the aqueous cleavage of the Ge-H bond of GeF3-H by HF2⁻, 3 further explicit waters, etchant at 1 mol/L, associative path | DLPNO-CCSD(T)/CBS//B3LYP-D4 plus ωB97M-V/SMD solvation (remark: this method missed its lab check; no saddle was found, so a constrained structure stands in for it; in ωB97M-V/SMD it lies below a neighboring minimum, so is no barrier from that side) | G_rel of the 1st TS (forming Ge–F bond, 25 °C, zero at separated reactants) 34.6 kJ mol⁻¹
reaction AlH(Me-amd)* → Al(Me-amd)* + H* on Al/Co-terminated CoAl(110), Me-amd: N,N'-dimethylacetamidinate | optB88-vdW//rev-vdW-DF2 (remark: this method puts whole depositions too far uphill) | ΔrE for separately adsorbed species -0.05 eV
amorphous Ga-Zn oxide (Ga:Zn = 5:1), Ga atom (bonded to 4 O; 3.29 Å from the defect) at an O vacancy holding two H (charge 0; as two H on metals; the missing O was bonded to 3 Ga; nearest metals Ga at 1.6 Å, Ga at 2.0 Å, Ga at 2.1 Å, Ga at 3.5 Å and Ga at 3.5 Å) | LAK on r2SCAN geometries (remark: such values missed their lab check; a learned potential made the glass) | ⁷¹Ga quadrupole coupling C_Q (eQV_zz/h) 23.5 MHz
Ru(CH2C(CH)CH2)(CO)3 adsorbed on Ru(0001) precovered with 12.6 O per nm², 1.59 nm² cell | rev-vdW-DF2 (remark: this method missed its lab check on clean surfaces) | ΔE_form (ref. Ru(s), CH4(g), H2O(g), H2(g)) 10.88 eV
amorphous ternary oxide containing indium and gallium in a mole ratio of 3 to 1, O atom (bonded to 2 In and 1 Ga; 1.65 Å from the defect) at interstitial H (charge -1; as a hydroxyl; nearest metals In at 2.6 Å, In at 2.6 Å, In at 2.7 Å, Ga at 2.8 Å and Ga at 2.9 Å) | r2SCAN (remark: not checked against measurements; a learned potential made the glass; it may ionize in a larger cell; metals trap two of the electrons, and in HSE06 such forms are almost never as stable as charge +1; without the cell's charged background, about 0.2 eV higher per unit of positive charge; with the core hole its sign may differ) | initial-state O 1s binding energy relative to the average for oxygen in the defect-free film 0.17 eV | initial-state O 1s core-level binding energy shift relative to the same atom in the defect-free structure 0.49 eV
monoclinic hafnium dioxide, point defect Mo_i, charge -3, spin 1/2, about C1 symmetry, nucleus: O with 4 Hf at 2.17 to 2.28 Å and 1 Mo at 2.23 Å, 2.23 Å from the atom with the most spin | r2SCAN on HSE06 geometries (remark: this charge is never the stable one; in a test radical the isotropic part was over 25% off the all-electron value) | ¹⁷O isotropic hyperfine coupling constant -48.9 MHz | A_dip(¹⁷O) (A∥ = A_iso + 2A_dip) -4.14 MHz
I adsorbed on clean Cu(100), coverage 1.0 nm⁻², reaction 1/2 I2(g) → I(surface), 1.01 nm² cell | RPBE//r2SCAN+rVV10 (remark: r2SCAN+rVV10 missed its lab check) | mean reaction energy between zero coverage and this coverage -1.38 eV
the reaction CC(O)CCO* → 2 CCO* on Mo(321) | harmonic transition-state theory on rev-vdW-DF2 (remark: this method missed its lab check on barriers) | log10 of the forward rate constant in s⁻¹ at 200 °C 3.0 | log10 of the forward rate constant in s⁻¹ at 300 °C 4.9 | log10 of the forward rate constant in s⁻¹ at 400 °C 6.3 | log10(k_rev/s⁻¹) at 300 °C, per site at unit coverages 0.4
reaction Pt(CH3)3(Cp)* → Pt(cyclo[CCHCHCHCH])(CH3)3* + H* on Si-terminated PtSi(011) (axes b < a < c) | rev-vdW-DF2 | C-H bond length in the transition state (breaking bond) 1.52 Å | ν‡ (magnitude of the imaginary frequency, fixed slab) 1095 cm^-1 | q_ads(TS), net Bader charge -0.31 e | ZPE(TS) − ZPE(reactant state) -0.17 eV
corundum (aluminium oxide), O_i–Cl_O center, charge -1, atom: O with 4 Al at 1.86 to 1.92 Å and 3 O at 2.13 to 2.26 Å, part of the defect | r2SCAN ΔSCF (remark: such values missed their lab check) | ΔEB(O 1s) relative to the perfect crystal -1.80 eV | initial-state contribution to the O 1s core-level shift relative to the perfect crystal -1.83 eV | core-hole screening component of the oxygen 1s XPS chemical shift vs. the defect-free crystal 0.03 eV
bond-breaking step that turns adsorbed NH2 into adsorbed NH plus hydrogen adatom on N/Ti-terminated TiN(100) | harmonic transition-state theory on rev-vdW-DF2 (remark: this method missed its lab check on barriers) | log10 of the forward rate constant in s⁻¹ at 200 °C -3.4 | log10 of the forward rate constant in s⁻¹ at 300 °C -0.6 | log10 of the forward rate constant in s⁻¹ at 400 °C 1.3 | log10(k_rev/s⁻¹) at 300 °C, per site at unit coverages 8.9
NH3* + Cl* → NH2* + HCl* on the Si-terminated IrSi(011) surface (b < a < c) | harmonic transition-state theory on r2SCAN+rVV10//rev-vdW-DF2 (remark: the same calculation in rev-vdW-DF2 missed its lab check on barriers) | log10 k_fwd (s⁻¹ per site, unit coverages) at 200 °C -1.5 | log10 k_fwd (s⁻¹ per site, unit coverages) at 300 °C 1.3 | log10 k_fwd (s⁻¹ per site, unit coverages) at 400 °C 3.2 | log10(k_rev/s⁻¹) at 300 °C, per site at unit coverages 12.5
niobium subnitride in P-31m, Mo dissolved, rich limits set by the pure elements or spontaneous vacancies, ignoring other compounds | optB86b-vdW on r2SCAN geometries (remark: not checked against measurements; a lower, disordered structure isn't counted; this route is in doubt) | equilibrium activation energy for diffusion by the interstitial mechanism, relative to its most stable site (Nb-rich limit) 6.77 eV | equilibrium activation energy for diffusion by the interstitial mechanism, relative to its most stable site (N-rich limit) 8.35 eV
amorphous TiO2 with 4.1 OH per 100 Å² of surface, H2 adsorbed on a full inhibitor layer of acetic acid (bound by AcOH + OH* → C2H3O2* + H2O; 4.1 per nm²), 1.46 nm² cell | r2SCAN+rVV10 (remark: one patch of a glass that a learned potential made) | d_min(H_molecule–O_surface) 2.71 Å | adsorbate net charge from Bader analysis 0.00 e
the aqueous equilibrium [AsO2(OH)2]⁻ ⇌ [AsO3(OH)]²⁻ + H⁺ | ωB97M-V/SMD//B3LYP-D4 with 12 explicit outer waters plus a DLPNO-CCSD(T) correction found without them (remark: the same calculation in ωB97M-V/SMD missed its lab check; the method's mean absolute error on like measurements is 1.9 log units) | acid dissociation constant (pKa) at 25 °C 8.7
SiH3OCH3_ads → SiH2OCH3_ads + H_ads on silicon-terminated NbSi2(10-12) | rev-vdW-DF2 (remark: this method missed its lab check) | energy barrier for the surface reaction from the adsorbed initial state 0.03 eV | apparent activation barrier, referenced to the gas-phase reactant -1.16 eV
gas-phase dissociative electron attachment e⁻ + InH3(OMe2) → InH2(OMe2) + H⁻ | CCSD(T)//ωB97X-D3(BJ) (remark: not checked against measurements) | thermochemical threshold at 0 K 2.43 eV
amorphous Si3N4 with surface densities of 4.3 NH2 and 4.3 NH per nm², reaction N-[C4H8O]* + Hf(OtBu)4 → N-Hf(OtBu)3* + [C4H8O]OtBu* (Hf(OtBu)4 = tetrakis(tert-butoxo)hafnium) at a full inhibitor layer of butanal (bound by butanal → C4H8O*; 0.9 per nm²), 1.16 nm² cell | r2SCAN+rVV10 (remark: an unconfirmed saddle; one patch of a glass that a learned potential made; the slab has a lower form) | QTAIM charge of the reacting N atom at the transition state -1.78 e | QTAIM charge of the reacting C atom at the transition state 0.88 e | QTAIM charge of the reacting Hf atom at the transition state 2.68 e | QTAIM charge of the reacting O atom at the transition state -1.22 e
dissociative electron attachment to gas-phase CHF2OCH3 yielding H⁻ and CH3OCF2, parent molecule: difluoromethyl methyl ether | ωB97M-V//ωB97X-D3(BJ) (remark: not checked against measurements) | thermochemical threshold at 0 K 3.64 eV
gas-phase dissociative electron attachment e⁻ + SiHMe2 → SiMe2 + H⁻ | CCSD(T)//ωB97X-D3(BJ) (remark: not checked against measurements) | thermochemical threshold at 0 K 2.06 eV
single Ir atom adsorbed on clean orthorhombic NiSi(010) (Pnma axes, b shortest) | RPBE (remark: the same calculation in r2SCAN+rVV10 missed its lab check on metal adatoms; the adatom is metastable, as it's lower once it enters or rearranges the surface; the thin slab distorts; the surface is metastable, as it has a lower form) | Ead, free-atom reference (negative for exothermic adsorption) -7.175 eV
amorphous ternary oxide containing indium and zinc in a mole ratio of 1 to 3, O atom (bonded to 1 In and 3 Zn at 1.90 to 2.17 Å), defect-free, quenched sample 4 | r2SCAN (remark: such values missed their lab check; a learned potential made the glass) | C_Q (e²qQ/h) of ¹⁷O -1.41 MHz | quadrupolar asymmetry 0.86
Mg substituting for Ti in amorphous Ti42C17N41, mean over sites | RPBE on r2SCAN geometries (remark: not checked against measurements; a learned potential made the glass; sites were chosen for an easy hop of the host's atom) | migration energy for exchange with a neighbouring Ti vacancy 0.43 eV
germanium, point defect Pd_i, with the pure elements as reservoirs | r2SCAN with HSE06 band edges (remark: an unsure finite-size correction; a lower state may be missing; not checked against measurements) | defect formation enthalpy with the Fermi energy at midgap 1.19 eV | equilibrium charge state for a mid-gap Fermi level 0.00 e
perovskite BaTiO3, (001) film at +2% biaxial strain, space group Amm2, pseudocubic axes a ≤ b | LDA (remark: not checked against measurements) | lattice parameter a 4.027 Å | unit-cell dimension b 4.027 Å | unit cell parameter c 3.882 Å | Vf.u. 62.95 Å³ | mean angle subtended at a shared anion by adjacent octahedral cations 172.0 °
gaseous CuF2, name: copper difluoride | r2SCAN-D4//ωB97X-D3(BJ) (remark: not checked against measurements) | electron affinity at the fixed neutral geometry 3.29 eV | EA (adiabatic) 3.32 eV | anion vertical electron detachment energy (VEDE) 3.56 eV
amorphous ternary oxide containing indium and zinc in a mole ratio of 5 to 1, H atom (neighbours Zn at 1.68 Å (which has 3 O), In at 1.99 Å (5 O); nearest O at 2.73 and 2.78 Å) at an O vacancy holding one H (charge +1; as H on metal; the missing O was bonded to 4 In and 1 Zn; nearest metals Zn at 1.9 Å, In at 2.4 Å, In at 2.6 Å, In at 2.8 Å and In at 2.8 Å) | LAK on r2SCAN geometries (remark: such values missed their lab check, which had only other elements; a learned potential made the glass) | ²H QCC (C_Q) 0.047 MHz | quadrupolar asymmetry 0.59
L12 Pd3Sn in Pm-3m, r2SCAN structure | HSE06 + Boltzmann transport with a constant mean free path (remark: not checked against measurements) | orbital MR (B ⊥ I, Bλ = 100 T nm, three-axis average) 2.3 % | orbital MR (B ⊥ I, Bλ = 1000 T nm, three-axis average) 100 % | longitudinal orbital magnetoresistance Δρ/ρ at Bℓ = 100 T nm, averaged over three axes 2.0 % | longitudinal orbital magnetoresistance Δρ/ρ at Bℓ = 1000 T nm, averaged over three axes 63 %
the gas-phase dissociative electron attachment e⁻ + AlCl(OH)2 → AlCl(OH)⁻ + OH | CCSD(T)//ωB97X-D3(BJ) (remark: not checked against measurements) | thermochemical threshold at 0 K 3.55 eV
magnesium aluminium oxide spinel, point defect Mo_Mg, with the pure elements as reservoirs | HSE06 (remark: a hybrid suits this metal reservoir poorly; not checked against measurements) | defect formation enthalpy with the Fermi energy at midgap 5.30 eV | equilibrium charge state for a mid-gap Fermi level 2 e | energy of formation for net charge +4 with the electron chemical potential at the VBM -4.62 eV | energy of formation for net charge +3 with the electron chemical potential at the VBM -3.47 eV | energy of formation for net charge +2 with the electron chemical potential at the VBM -1.88 eV | energy of formation for net charge +1 with the electron chemical potential at the VBM 2.10 eV
CsCl-type NiAl(110) roughened by a half-monolayer strip of its own atoms between two straight steps, steps about 12.1 Å apart, 70 Å² surface cell | LAK + Boltzmann transport (remark: the same calculation in r2SCAN missed its lab check on pure metals) | 1 - p (0 for a specular surface) 0.599 | thickness-normalized surface resistivity contribution, Δρ·t per surface, thick film, current-direction average 8.33 μΩ cm nm | product of film thickness and extra resistivity from each surface of a thick film, in the [001] direction along the step edges 5.96 μΩ cm nm | product of film thickness and extra resistivity from each surface of a thick film, in the [1-10] direction across the step edges 10.69 μΩ cm nm
gas-phase dissociative ionization e⁻ + MoF5(SMe) → MoF4(SMe)⁺ + F + 2 e⁻ | r2SCAN-D4//ωB97X-D3(BJ) (remark: not checked against measurements) | thermochemical threshold at 0 K 12.43 eV